RuSi (ruthenium monosilicide) [F-43m]
functional: HSE06+D3
remark: without LO-TO splitting
top zone-centre optical mode: 436 cm^-1

ScAl14N15 [Cmc21]
functional: r2SCAN meta-GGA
remark: without LO-TO splitting
top zone-centre optical mode: 907 cm^-1

RuTiYO6 [P312]
functional: r2SCAN meta-GGA
remark: without LO-TO splitting
top zone-centre optical mode: 705 cm^-1

Sc3MoO6 [R-3]
functional: r2SCAN+U
remark: without LO-TO splitting
top zone-centre optical mode: 683 cm^-1

orthorhombic yttrium tungstate
functional: r2SCAN meta-GGA
remark: without LO-TO splitting
top zone-centre optical mode: 1019 cm^-1

Al4MgTe7 [P1]
functional: HSEsol
remark: without LO-TO splitting
top zone-centre optical mode: 356 cm^-1

AcZrNbO6 [P2/m]
functional: PBE0
remark: without LO-TO splitting
top zone-centre optical mode: 751 cm^-1

Li2TiO3 [C2/c]
functional: HSE06 hybrid DFT
remark: without LO-TO splitting
top zone-centre optical mode: 740 cm^-1

Be4Ba3Si4B4O21 [Pmn21]
functional: r2SCAN meta-GGA
remark: without LO-TO splitting
top zone-centre optical mode: 1224 cm^-1

Mo2CuO7 [C2]
functional: r2SCAN meta-GGA
remark: without LO-TO splitting
top zone-centre optical mode: 994 cm^-1

ZnZrPN [P3m1]
functional: r2SCANh
remark: without LO-TO splitting
top zone-centre optical mode: 547 cm^-1

VO2F (vanadium dioxide fluoride) [Cc]
functional: r2SCAN meta-GGA
remark: without LO-TO splitting
top zone-centre optical mode: 1046 cm^-1